Sn₂AsBr (No. 31), +1% equibiaxial strain in (010) / LDA / hole effective mass (harmonic mean over directions) 0.316 m_0